Computed values

- LiNbO3-type ZnGeO3 [R3c]: r2SCAN root-mean-square displacement of Zn along one axis at 298 K 0.074 Å, root-mean-square displacement of Ge along one axis at 298 K 0.053 Å, root-mean-square displacement of O along one axis at 298 K 0.068 Å
- In$_{4}$Te$_{3}$ (tetraindium tritelluride) [Pnnm], for T = 300 K: r2SCAN+rVV10 cubic anharmonic force as a percentage of the harmonic force at classical thermal displacements 24, 100 × τ$_{4ph}$⁻¹/τ$_{total}$⁻¹ for heat-carrying modes 17, coherences' conductivity κ$_{C}$ as a percentage of total lattice thermal conductivity 17
- CaSeO$_{4}$·2H$_{2}$O [C2/c], mobile electrons: r2SCAN + spin-orbit coupling max. power factor/τ (T = 300 K) 3.2 ×10¹⁰ W/(m K² s), max. power factor/τ (T = 600 K) 8.7 ×10¹⁰ W/(m K² s), max. power factor/τ (T = 900 K) 15 ×10¹⁰ W/(m K² s)
- yttrium rhodium tin silicide (Y$_{3}$Rh$_{9}$Sn$_{3}$Si$_{2}$) [P-62m], positive charge carriers (holes): r2SCAN + spin-orbit coupling (remark: The undoped crystal's own electrons and holes change the coefficient by 10 μV/K or more up to 10²¹ per cm³ at 300 K, up to 10²¹ at 600 K and up to 10²¹ at 900 K, and the second set's often at heavier doping and lower temperature too. Those values, of which some even have their sign reversed, hang on the overlap, and on giving electrons and holes the same relaxation time. HSE06 gives these bands no gap) max. power factor/τ (T = 300 K) 0.62 ×10¹⁰ W/(m K² s), max. power factor/τ (T = 600 K) 1.2 ×10¹⁰ W/(m K² s), max. power factor/τ (T = 900 K) 0.75 ×10¹⁰ W/(m K² s)
- samarium nickel aluminum sulfide (Sm$_{3}$NiAlS$_{7}$) [P6$_{3}$]: r2SCAN (remark: 4f levels left out) calculated direct gap E$_{g}$^dir 1.71 eV
- K$_{2}$SnCl$_{6}$ (potassium hexachlorostannate(IV)) [P2$_{1}$/c], mobile electrons: r2SCAN + spin-orbit coupling S (900 K, doping 1e+18 cm⁻³) -594 uV/K, S (900 K, doping 1e+19 cm⁻³) -397 uV/K, S (900 K, doping 1e+20 cm⁻³) -208 uV/K, S (900 K, doping 1e+21 cm⁻³) -55 uV/K
- Ba$_{3}$BP$_{3}$O$_{12}$ [Ibca]: r2SCAN static ε$_{r}$ 9.5
- CrTbTeO$_{6}$ [P-31c], for T = 300 K: r2SCAN+U phonon frequency below which 50% of the heat is carried for a grain size of 100 nm 91 cm-1, phonon frequency below which 90% of the heat is carried for a grain size of 100 nm 323 cm-1